DFT results

HSE06 predicts that W(Ti) (site 1 of 3) in trigonal ordered Hf0.5Ti1.5CAs (P3m1, trigonal) (substituted fraction x = 1/12) has a substitution energy of 1.3 eV. rVV10 predicts that As(S) (site 4 of 4) in orthorhombic W2VReS8 (tungsten vanadium rhenium sulfide) (Pmm2, orthorhombic) (substituted fraction x = 1/16) has a substitution energy of 1.9 eV. r2SCAN+SOC predicts that I(Te) (site 1 of 2) in monoclinic S2 Te3 Y6 Zn1 (C2/m, monoclinic) (substituted fraction x = 1/9) (remark: doubtful: it includes the strain energy of another functional's geometry) has a substitution energy of 1.0 eV. r2SCAN gives Cd(Zn) (site 2 of 2) in monoclinic MgZn2O3 (magnesium zinc oxide) (P21/m, monoclinic) (substituted fraction x = 1/8) a substitution energy of 1.3 eV. PET-OMAD-S (machine-learned potential) predicts that Li(Zn) (9-fold site) in monoclinic intermetallic Ba2Zn2Al (C2/m, monoclinic) (substituted fraction x = 1/12) has a substitution energy of 0.4 eV. PBEsol predicts that Ga(In) in tetragonal intermetallic Mn3Pd4In (I4/mmm, tetragonal) (substituted fraction x = 1/4) has a substitution energy of -0.3 eV. optB88-vdW predicts that Au(Zn) in tetragonal intermetallic La2CoZnBi (P4/mmm, tetragonal) (substituted fraction x = 1/6) (remark: doubtful: it includes the strain energy of another functional's geometry) has a substitution energy of 0.3 eV. r2SCAN+rVV10 predicts that Mn(Zn) (6-fold site) in hexagonal Zn2Mo3O8 (zinc molybdenum oxide) (P63mc, hexagonal) (substituted fraction x = 1/4) (remark: doubtful: this method may have relaxed the cell to another structure than the given one) has a substitution energy of -1.0 eV. PBEsol gives H substituting for O in KTlO2 (R-3m) (1 in 26) a substitution energy of 2.8 eV. r2SCAN+D3(BJ) gives Sn(Zn) in orthorhombic zinc metagermanate (Pnma, orthorhombic) (substituted fraction x = 1/8) a substitution energy of 3.2 eV. LDA predicts that Te(P) (site 3 of 3) in orthorhombic As3 Ga1 In5 P3 (Pmm2, orthorhombic) (substituted fraction x = 1/6) (remark: doubtful: it includes the strain energy of another functional's geometry) has a substitution energy of 0.6 eV. PBEsol predicts that germanium-site vanadium in α-quartz germanium(IV) oxide (P3121, trigonal) (substituted fraction x = 1/9) has a substitution energy of -1.4 eV.